crystal; space group; theory; lowest optical phonon at the zone centre (negative if imaginary) [cm⁻¹]
potassium lanthanum titanium oxide (KLaTi2O6); I-42m; PBEsol; -47.96
Fe3PtNi2; Cmmm; SevenNet-0 (machine-learned potential); 96.38
Ag-Cu-Al compound AgCuAl2; R3m; EAM (force field); 71.30
RuNiGe2; P21; SevenNet-l3i5 (machine-learned potential); 84.97
lithium gallium aluminum oxide (Li3Ga2AlO6); C2/m; MACE-MPA-0 (machine-learned potential); 154.2
Ru-Ni-Al compound RuNiAl2; P4/mmm; PBEsol; 167.0
Ta-W-Mo compound TaW2Mo2; Fmm2; EAM (force field); 71.31
Ga2Ge2O7; C2/c; SevenNet-l3i5 (machine-learned potential); 83.07
Mn-Fe-Ni compound MnFeNi; I4mm; MEAM (force field); 133.3
zirconium titanium vanadium nitride (ZrTiVN3); P3m1; PBEsol; 165.9
Sc2In2AlN5; Imm2; SevenNet-0 (machine-learned potential); -237.6
tungsten gallium sulfide (W4GaS8); F-43m; PBE; 73.59